First-principles data

With transition-state theory on ωB97M-V//r2SCAN+rVV10, we obtain for the reaction N-H* + HfCp(NMe2)3 → N-Hf(C5H5)(NMe2)2* + HNMe2 (HfCp(NMe2)3 = (cyclopentadienyl)tris(dimethylamido)hafnium) at a full inhibitor layer of benzenethiol (bound by PhSH + NH2* → C6H5S* + NH3; 3.4 per nm²) on a-Si3N4 surface bearing 4.3 NH2 groups and 4.3 NH groups per nm² (at a gas pressure of 10 Pa, in a 1.16 nm² simulation cell) (remark: not checked against measurements; from a constrained structure, not a true saddle; its edge-sharing tetrahedra may be unusually reactive; one patch of a glass that a learned potential made; the slab has a lower form; with estimated vibrations) a log10(k/s⁻¹) from the adsorbed state at 250 °C of -55.6.
Calculations on the reaction CCTBA → CO* + C11H10Co2O5* (dissociative adsorption) on pristine α-Al2O3(0001) (surface supercell of 1.37 nm²) with rev-vdW-DF2//r2SCAN+rVV10 (remark: r2SCAN+rVV10 missed its lab check on barriers; a lower path may exist; a more strongly bound state lies off this path) yield an E_a from the adsorbed state of 1.75 eV and an overall energy barrier (largest rise from any state to a later one) of 1.75 eV.
With transition-state theory on optB88-vdW//r2SCAN+rVV10, we obtain for HfCl4 adsorbed on a full inhibitor layer of (dimethylamino)dimethyl(octyl)silane (bound by SiMe2(nOct)(NMe2) → SiC12H28N* + ½ H2; 1.3 per nm²) on clean Cu(111) (supercell area of 1.48 nm²) (remark: not checked against measurements; with estimated vibrations) a log10(k_des/s⁻¹) for molecular desorption at 150 °C of 11.2, a log10(k_des/s⁻¹) for molecular desorption at 250 °C of 12.2 and a log10(k_des/s⁻¹) for molecular desorption at 350 °C of 12.9.
Calculations on acac transfer from adsorbed Al(acac)(CH3) to the Al/Co-terminated CoAl(110) surface to leave adsorbed Al(CH3) (acac: acetylacetonate) with optB88-vdW//rev-vdW-DF2 (remark: this method puts whole depositions too far uphill; the program warned about an electronic state) yield a surface reaction energy ΔE, each adsorbate in its own cell of 0.60 eV.
Calculations on a free-standing (-101) slab of monoclinic (P21/c) HfO2 with 8 cation layers (1 O replaced by 2 F apiece on each surface per 35 Å² cell) with r2SCAN+rVV10 (remark: not checked against measurements) yield an ECoN in cation layer 1 from the surface (mean of both sides) of 5.6, an ECoN in cation layer 2 from the surface (mean of both sides) of 6.7, an ECoN in cation layer 3 from the surface (mean of both sides) of 6.7 and an ECoN in cation layer 4 from the surface (mean of both sides) of 6.8.
With detailed balance with unit sticking on r2SCAN+rVV10//rev-vdW-DF2, we obtain for SiCl3N(CH3)2 on Si-terminated Mo3Si(110) (remark: the same calculation in rev-vdW-DF2 missed its lab check on binding energies; an adsorbed state has a lower form, perhaps behind a barrier) a log10 of the desorption rate constant in s⁻¹ at 200 °C of 9.0, a log10 of the desorption rate constant in s⁻¹ at 300 °C of 10.5 and a log10 of the desorption rate constant in s⁻¹ at 400 °C of 11.4.
Calculations on interstitial oxygen complexed with interstitial oxygen in bixbyite In2O3 (most stable geometry for each charge state) with HSE06 (remark: the supercell may bias an open shell's anisotropy; not checked against measurements) yield a lower bound over defect orientations of the formation energy change per unit tensile biaxial strain in the (001) plane, charge +1, Fermi level at VBM of -219 meV/%, a biaxial strain coefficient of the defect formation energy ((001) plane, tensile positive), highest value over all orientations, charge state +1, Fermi energy at the valence-band edge of -189 meV/%, a strain sensitivity of the defect formation energy under [110] uniaxial tensile stress, signed minimum over orientations (q = +1, Fermi level at VBM) of -133 meV/% and a maximum strain derivative of the defect formation energy over orientations, uniaxial tension along [110], charge state +1, Fermi level at the VBM of -15 meV/%.
Calculations on interstitial O near the interface of amorphous Al2O3 on amorphous InGa3Zn2O8 (2.9 Å into the amorphous Al2O3 from interface 2, bonded to 4 Al at charge +2, bonded to 3 Al at charge -2) with TASK (remark: one site in one model; the same calculation in HSE06 missed its lab check) yield an effective correlation energy U (negative for negative-U behavior), charge state 0 of 1.48 eV and an effective correlation energy U (negative for negative-U behavior), charge state -1 of 0.21 eV.
Calculations on substitutional defect (NH2)_S in an unsupported 2H-MoS2 monolayer with rev-vdW-DF2 yield a most stable charge state for E_F at midgap of 0.00 e.
Calculations on the gas-phase ligand-exchange reaction TiF4 + SiH(CH3)3 → TiHF3 + SiF(CH3)3 with transition-state theory with Eckart tunneling on PW6B95-D3(BJ)//ωB97X-D3(BJ) (remark: not checked against measurements) yield a log10 of the high-pressure-limit rate constant (cm³ molecule⁻¹ s⁻¹) at 100 °C of -26.0, a log10 of the high-pressure-limit rate constant (cm³ molecule⁻¹ s⁻¹) at 200 °C of -23.5, a log10 of the high-pressure-limit rate constant (cm³ molecule⁻¹ s⁻¹) at 300 °C of -21.8 and a log10 of the high-pressure-limit rate constant (cm³ molecule⁻¹ s⁻¹) at 400 °C of -20.6.
With HSE06 on r2SCAN geometries, we obtain for the vacancy Frank partial in GaAs in F-43m, cubic (Burgers vector 1/3⟨111⟩, line along ⟨110⟩, fault plane (111), core structure: 5/7 ring, with every atom fourfold, dipole array with cores 17 Å apart) (remark: not checked against measurements; the cell has little or no gap, so it may not be converged) a total energy per unit length of dislocation line, E_core + E_el + E_SF, As/Ga core average of 1.112 eV/Å.
With ωB97M-V//r2SCAN+rVV10, we obtain for the reaction Ge-O-H* + Hf(NMe2)4 → Ge-O-Hf(NMe2)3* + HNMe2 (next cycle's ligand exchange; following O-H* + GeCl4 → O-GeCl3* + HCl and then O-GeCl3* + H2O → O-GeCl2(OH)* + HCl and then O-GeCl2(OH)* + H2O → O-GeCl(OH)2* + HCl and then O-GeCl(OH)2* + H2O → O-Ge(OH)3* + HCl; the grafted Ge is bonded to one O of the surface) on SiO2(101) surface (α-cristobalite) bearing 4.9 OH/nm² as single silanols (surface supercell of 1.63 nm²) (remark: not checked against measurements; includes a rearrangement after desorption; other bonds change too) a desorption energy of the gas-phase product of -0.07 eV.
Calculations on the gas-phase dissociative ionization e⁻ + GaMe(OH)2 → Ga(OH)2 + CH3⁺ + 2 e⁻ with CCSD(T)//ωB97X-D3(BJ) (remark: not checked against measurements) yield a thermochemical threshold E_th(0 K) of 13.10 eV.
Calculations on an O atom (bonded to 1 In, 1 Ga and 2 Zn; 2.85 Å from the defect) at an O vacancy holding one H (charge +1; as H on metal; the missing O was bonded to 1 Ga and 2 Zn; nearest metals Ga at 1.7 Å, Zn at 1.9 Å, Zn at 2.9 Å, Ga at 3.4 Å and Zn at 3.4 Å) in non-crystalline In–Ga–Zn oxide with [In]:[Ga]:[Zn] = 1:1:4 with LAK on r2SCAN geometries (remark: such values missed their lab check; a learned potential made the glass) yield an electric quadrupole coupling constant C_Q of the O-17 nucleus of 1.35 MHz.
Calculations on an O atom (bonded to 1 In, 1 Ga and 2 Zn at 1.85 to 2.21 Å) in amorphous InGaZnO4 (cooled at 3 K/ps) (defect-free, quenched sample 1) with r²SCAN (remark: such values missed their lab check; a learned potential made the glass) yield an electric quadrupole coupling constant C_Q of the O-17 nucleus of 3.23 MHz and a η (EFG) of 0.55.
Calculations on the gas-phase reaction MoO2Br2 + Si(OOH)(OSiH3)3 → MoO2(OOSi(OSiH3)3)Br + HBr (second reactant: a molecular model of a hydroperoxide; surface modeled: silica) with ωB97M-V//ωB97X-D3(BJ) (remark: not checked against measurements; the new group bends back onto the metal, which a surface may not allow) yield an enthalpy change of the reaction at 298 K of -7.2 kJ/mol, a reaction Gibbs energy Δ_rG at 100 °C and 1 bar of 17.6 kJ/mol, a reaction Gibbs energy Δ_rG at 200 °C and 1 bar of 24.1 kJ/mol, a reaction Gibbs energy Δ_rG at 300 °C and 1 bar of 30.3 kJ/mol and a reaction Gibbs energy Δ_rG at 400 °C and 1 bar of 36.4 kJ/mol.